{"compound": "CaGa2Al2", "space_group": "I4/mmm", "method": "r²SCAN", "nearest neighbours (Ga–Ga) [Å]": 2.47, "nearest neighbours (Ga–Al) [Å]": 2.60, "nearest neighbours (Ca–Ga) [Å]": 3.24}